When SrAg₆In₆ (Immm) is calculated with DFT-r2SCAN, the lightness in the CIE L*a*b* color space is 89, the CIELAB a* is 0.00, the CIE b* is 3 and the colour coordinate C* (CIELAB) is 3. When BaRhIrSi₂ (I4̄m2) is calculated with DFT-r2SCAN, the enthalpy of formation is -0.9 eV/atom.